DFT results

formula	symmetry	case	theory	mean electronic relative permittivity	long-wavelength refractive index (mean over directions)
LiCu3TiTe4	P-43m	+1.5% biaxial strain in the (111) plane	HLE16	6.899	2.627